{"formula": "[NbO(O2)2(OH)]2− in water", "case": "roughly pentagonal pyramidal, singlet, ligand bound by 4 O; ligand, in any protonation state: peroxide", "xc": "B3LYP-D4/C-PCM with 12 explicit outer waters", "avg. d(Nb–O_ligand) [Å]": 2.021, "mean distance from niobium to its oxo oxygen atoms [Å]": 1.777, "mean bond length ⟨Nb–OH⟩ [Å]": 2.025, "number of H-bonds donated to outer-shell waters": 1, "H-bond count with outer waters (solute as acceptor)": 10}